Simulation summary

compound & symmetry & method & formation enthalpy [eV per atom] \\
\hline
Ba4H6LaO9Ti5 & R3m, No. 160 & r2SCAN & -2.26 \\
BaHgGe2O6 & P1 & r2SCAN & -1.85 \\
GaGeMn4O12W2 & P-1, No. 2 & r2SCAN+U & -2.00 \\
InLa3NiS7 & P63, No. 173 & r2SCAN & -1.73 \\
BeN2Sn & I-42d, No. 122 & r2SCAN+rVV10 & -0.50 \\
Li5SbSe & I41md, No. 109 & r2SCAN & -0.98 \\
BiO4V & P-43m, No. 215 & r2SCAN & -2.00 \\
AlBFe & Cmcm, No. 63 & r2SCAN & -0.18 \\
BiCGaO5 & P-1, No. 2 & r2SCAN+rVV10 & -1.67 \\
SnV2O5 & P63/mmc & r2SCAN+U+rVV10 & -2.06 \\
AgCo2Zr & Fm-3m, No. 225 & r2SCAN & 0.07 \\
TiIr2O7 & Cmmm & r2SCAN+rVV10 & -1.35 \\
As4Tc & P-1, No. 2 & HSE06 & -0.24 \\
Ba2Mg3O5 & Cmcm & r2SCAN & -2.83 \\
CoGe3MnTe9Zn4 & Cm, No. 8 & r2SCAN & -0.29 \\
MgNaO6TaTi & R3, No. 146 & PBEsol & -2.82 \\
brannerite-type ZnV2O6 & C2/m & r2SCAN+U & -2.20 \\
FeMnZr & Amm2, No. 38 & r2SCAN & -0.14 \\
Sc2SnTe5 & Cm, No. 8 & r2SCAN+rVV10 & -0.96 \\
F6NiSr & P42/mcm, No. 132 & r2SCAN & -2.69 \\
O5RhSr2 & Pna21, No. 33 & r2SCAN & -1.94 \\
Al4Be4FeRh7 & P-43m, No. 215 & r2SCAN & -0.80 \\
PNO4 & P21 & r2SCAN+rVV10 & -1.26 \\
FLi2N2Nb & P-3m1, No. 164 & r2SCAN & -1.77 \\